Calculated properties

r²SCAN+D3(BJ) gives an ultrathin sheet of monoclinic Pt3HfSe8 (space group C2/m) (2-layer stack) an ionization potential of 5.5 eV.
DFT (PBEsol) predicts that a substitutional tin impurity at the zinc site (Sn_Zn) in tetragonal In5ZnCa (space group P4/mmm) (1 of 4 replaced) has a substitution energy of 0.3 eV.